near-interfacial In_i defect in an a-HfO2/a-In3GaZn2O8 stack, 6.2 Å into the amorphous In3GaZn2O8 from interface 2, bonded to 6 O at charge +3
functional: DFT-HSE06
remark: one site in one model; shallow levels aren't counted; includes a wider rearrangement of the stack; the defect moves or rebonds away from this site
charge state stable throughout the band gap of amorphous In3GaZn2O8: 3 e